DFT results

HSE06@PBE gives LiGaNCl (R3m) (on the lattice of LiInNCl) a computed electronic band gap of 1.66 eV.
HSE06 predicts that NaNdO2 (I41/amd) has a maximum atom-resolved spin moment of 2.897 μ_B.
TPSS gives CsAlS2 (Fd-3m, no. 227) an average electron effective mass of 0.36 m_0.
optB88-vdW predicts that Pt2Pd3Ge2Sn3 (P3m1) has a V/N of 21.7 Å3/atom.
PET-MAD-S 1.6 (machine-learned potential) predicts that In2GaAlN4 (P3m1) has a bulk modulus of 165 GPa.
MACE-MPA-0 (machine-learned potential) gives 2H-CuInO2 (P63/mmc) a min. optical phonon freq. at Γ (imag. as negative) of 32.96 cm⁻¹.
PBE predicts that Sn5STe4 (I4/mmm) (+1.5% uniaxial strain along [001], other dimensions held) has an average nearest-neighbor distance of 3.082 Å, a shortest center-to-vertex distance in the Te coordination polyhedron of 3.161 Å and a maximum distance from Te to its first-shell neighbors of 3.443 Å.
As measured, ZnSe (F-43m) has a longitudinal speed of sound of 4.37 km/s, a transverse speed of sound of 2.46 km/s and a Debye temperature of 271 K. Stillinger-Weber (force field) predicts that zinc-blende ZnSe (F-43m) has a polycrystalline P-wave velocity of 4.324 km s⁻¹, a vt (polycrystal) of 2.262 km s⁻¹ and a Debye temperature from elastic wave velocities of 265.7 K.
r2SCAN+D3(BJ) gives a sheet of TiSe2 an electron work function of 5.43 eV.
LDA gives CaFe2PAs (I4mm, no. 107) a computed electronic band gap of 0.00 eV.
r2SCAN gives AuNi3Ag2Sn2 (Pmm2, no. 25) an electronic density of states near the Fermi level (within about 0.2 eV) of 0.513 states/eV per atom.
PBE predicts that Mg2Cd3ZnTe6 (C222, no. 21) (uniaxial strain ε = -0.5% along [100]) has a hole effective mass (harmonic mean over directions) of 0.265 m_0, an E_strain of 0.081 meV/atom and an axial stress under uniaxial loading (tensile positive) of -0.122 GPa.
PET-OMAD-S (machine-learned potential) gives SnSi13 (R3, no. 146) (in the unit cell of GeSi13) a bulk modulus of 95 GPa.
PBEsol predicts that TaRu2Ag (Fm-3m, no. 225) (pressure: 15 GPa) has an electronic density of states near the Fermi level (within about 0.2 eV) of 1.213 states/eV per atom and an average vF of 3.315 10⁵ m/s.
Experiment gives Al0.25Ga0.75N (alloy) an optical gap of 4.2 eV (film, nanostructure, 10 K, approximate absorption edge, waveguide layer in GaN quantum dot heterostructure, photoluminescence excitation). PBE0@PBE gives Ga3AlN4 (Cm) a computed electronic band gap of 4.38 eV.
LDA+U predicts that La2Ba2CuO6 (I4/mmm) (on the lattice of Tl2Ba2CuO6) has an electronic density of states near the Fermi level (within about 0.4 eV) of 0.122 states/eV per atom.